Computed values

[r²SCAN on HSE06 geometries] diamond cubic Si, complex formed by substitutional aluminum and substitutional gold, charge +1, spin 1/2, about Cs symmetry, nucleus: Si with 4 Si at 2.33 to 2.36 Å, 6.17 Å from the atom with the most spin, mean of 2 alike: Voronoi spin population of the atom = 0.026 electrons
[r²SCAN on HSE06 geometries] 4H-SiC, complex formed by magnesium substituting for silicon and a missing carbon atom, 4H polytype, charge -1, spin 1/2, on the hexagonal site of C and the quasi-cubic site of Si, about Cs symmetry, nucleus: C with 4 Si at 1.88 to 1.91 Å, 1.88 Å from the atom with the most spin: Voronoi spin population of the atom = 0.049 electrons